DFT results

Within PBEsol on HSE06 geometries, the O-Sn pair (O_C–Sn_C) in diamond (carbon) (charge +1, spin 1/2, about Cs symmetry, nucleus: C with 4 C at 1.49 to 1.55 Å, 1.49 Å from the atom with the most spin, mean of 2 alike) is found to have an A_iso(¹³C) of -17.2 MHz, an axial component b of the carbon-13 hyperfine tensor (A∥ = a + 2b) of 2.15 MHz and an integrated spin magnetization in the atom's Voronoi volume of 0.013 electrons.
Si-site Pd (Pd_Si) in 4H-silicon carbide (4H polytype, charge -1, spin 3/2, on the hexagonal site of Si, about C3v symmetry, nucleus: C with 3 Si at 1.84 Å and 1 Pd at 2.08 Å, 2.08 Å from the atom with the most spin, mean of 3 alike) was studied in HSE06 hybrid DFT, where its A_iso(¹³C) equals 14.2 MHz, its axial component b of the carbon-13 hyperfine tensor (A∥ = a + 2b) equals 8.46 MHz, its integrated spin magnetization in the atom's Voronoi volume equals 0.320 electrons, its s contribution to the site's PAW-sphere spin magnetisation equals 0.011 electrons and its p-projected spin magnetization within the atom's PAW sphere equals 0.162 electrons.